We ran ωB97X on AuLa<sub>2</sub>LiO<sub>2</sub>Se<sub>2</sub> (P-4m2, no. 115) and found that its theoretical smallest direct gap is 6.906 eV.
When calcium hexafluorozirconate (R-3, no. 148) (constrained to the CaTiF<sub>6</sub> lattice) is calculated with DFT-HSE06, the theoretical smallest direct gap is 9.464 eV.